DFT results

With r²SCAN+rVV10, we obtain for the reaction O-H* + HfCp(NMe2)3 → O-Hf(C5H5)(NMe2)2* + HNMe2 (HfCp(NMe2)3 = (cyclopentadienyl)tris(dimethylamido)hafnium) at a full inhibitor layer of bis(dimethylamino)dimethylsilane (bound by SiMe2(NMe2)2 + H* → SiC4H12N* + C2H7N; 2.1 per nm²) on amorphous SiO2 with 4.1 OH per 100 Å² of surface (surface cell area 1.45 nm²) (remark: not checked against measurements; an unconfirmed saddle; one patch of a glass that a learned potential made; the slab has a lower form) an energy of the transition state with respect to the separated reactants of -0.30 eV, an activation barrier from the adsorbed state of 0.50 eV and a shift of the transition-state energy by the inhibitor, inhibited less uninhibited surface, each at its best site of 1.30 eV. Calculations on the reaction [C11H19O2]* + Hf(NMe2)4 → NMe2* + [C11H19O2]Hf(NMe2)3 (Hf(NMe2)4 = tetrakis(dimethylamido)hafnium) at a full inhibitor layer of 2,2,6,6-tetramethyl-3,5-heptanedione (enol) (bound by Hthd + NH2* → C11H19O2* + NH3; 1.7 per nm²), less one molecule per cell, on a-Si3N4 with an areal density of 4.3 per nm² for NH2 and 4.3 per nm² for NH (surface cell area 1.16 nm²) with optB88-vdW//r²SCAN+rVV10 (remark: not checked against measurements; from a constrained structure, not a true saddle; its edge-sharing tetrahedra may be unusually reactive; one patch of a glass that a learned potential made; other bonds change too; the reference layer relaxed to a lower form; the slab has a lower form) yield an energy of the transition state with respect to the separated reactants of 3.68 eV and an activation barrier from the adsorbed state of 5.05 eV.